Simulation summary

[PBEsol] Ti2SnSiO8 in I-4m2: hole mass (harmonic mean over directions) = 1.415 m_e
[r²SCAN+rVV10] ordered Mg₀.₆Zn₀.₄O in I4/mmm, tetragonal, substitutional Bi impurity at the Mg site (site 1 of 2), 1 out of 15: substitution energy = 8.14 eV
[HSE03] hafnium titanium sulfide (Hf₂TiS₆) in C2/m, monoclinic: theoretical smallest direct gap = 1.034 eV
[PBE] Si₄O₇N in P1, triclinic, dopant pair: middle: net spin moment of the cell = 2 μB, largest spin moment on one atom = 0.519 μB, interaction energy of the pair (negative for attraction) = -0.034 eV
[MACE-MPA-0 (machine-learned potential)] hexagonal lutetium oxide, (0001) surface, thickness t = 17.3 Å: surface energy = 0.70 J/m²
[r²SCAN+rVV10] intermetallic PtNi₂CuAl₆ in P3m1, trigonal, substitutional Sn impurity at the Al site (next to 6 Ni), 1 out of 18: density of states within about 0.4 eV of the Fermi level = 0.198 states/eV per atom
[LDA] TaWS₃Se in P3m1, trigonal, substitutional P impurity at the S site (site 1 of 3), dopant: P, 16.7%: density of states within about 0.4 eV of the Fermi level = 0.246 states/eV per atom
[vdW-DF-cx] α-tin monoxide, 2D form, 2-layer slab: cleavage energy = 0.55 J/m²
[BLYP] HfZrSi₂S₂ in Imma, orthorhombic: theoretical band gap = 0.00 eV
[revTPSS] tantalum tungsten molybdenum nitride (TaWMoN₃) in R3, rhombohedral, neutral C interstitial defect, 24-atom host supercell: density of states within about 0.4 eV of the Fermi level = 0.402 states/eV per atom
[MACE-MPA-0 (machine-learned potential)] β-silicon carbide, substitutional B impurity at the Si site, 1 out of 16: substitution energy = 1.47 eV
[EAM (force field)] gamma′-AlNi₃: energy of mixing from Al and Ni in the Fm-3m structure = -454.0 meV/atom
[r2SCAN] tantalum tin sulfide (TaSnS₂) in P6₃/mmc, hexagonal, neutral Sn monovacancy, 32-atom host supercell: density of states within about 0.4 eV of the Fermi level = 0.352 states/eV per atom
[r2SCAN] tungsten niobium telluride (WNbTe₄), neutral Nb monovacancy in a sheet, 36-atom host supercell: work function = 4.80 eV
[revPBE] Si₁₁C in Cm, monoclinic, neutral O interstitial defect, in the silicon-rich limit, using a cell of 36 atoms (remark: doubtful: it includes the strain energy of another functional's geometry): formation energy = -2.07 eV
[PBEsol] La₃Al₃N₂O₆ in Cm, monoclinic, neutral Al monovacancy (4-fold site), 28-atom host supercell: net spin moment of the cell = 2.999 μB, largest spin moment on one atom = 0.761 μB